DFT results

crystal & space group & case & functional & remark & isotropic ⁷³Ge hyperfine constant [MHz] & ⁷³Ge anisotropic hf coupling A_aniso (A∥ = A_iso + 2A_aniso) [MHz] \\
\hline
diamond-cubic Ge & Fd-3m & N on Ge's site next to interstitial O, at the measured lattice, charge 0, spin 1/2, about C1 symmetry, nucleus: Ge with 4 Ge at 2.45 Å, 4.01 Å from the atom with the most spin & HSE06 & the isotropic part lacks core polarization & -17.2 & -1.94 \\